Computed values

Compound; Symmetry; Functional; Result
orthorhombic lanthanum yttrium oxide (100) with a zircon-type calcium chromate (101) overlayer, coincidence cell 2; -; r2SCAN+rVV10 with HSE06 band edges; "ΔEv (CaCrO4 relative to LaYO3) -1.93 eV; ΔEc (CaCrO4 relative to LaYO3) -4.73 eV"
HfRh2Si; #63; r²SCAN; cell volume per atom 15 A^3/atom